Calculated properties

r2SCAN+rVV10 gives the reaction Si-O + NH3 → Si-NH2 + H-O of one molecule with one Si-O bond in porous OSG (SiCOH) network of composition Si27C18O45H54 with three Si atoms for every two methyl groups (at the saddle point for cleaving one typical 1.62 Å bond of a 152° Si–O–Si bridge, attacked Si center with 3 O and 1 C ligands, leaving O linked to 2 Si) (remark: the glass is a bond-switching model) a Bader charge of the attacked Si of 3.12 e, a Bader charge of the leaving O of -1.55 e, a Bader charge of the molecule's N of -1.48 e and a Bader charge of the transferred H of 0.57 e.